DFT results

r²SCAN run on c-BN, S_N, in the q = +1 charge state finished: on-site IFC of S (isotropic) = 43.0 eV/Å²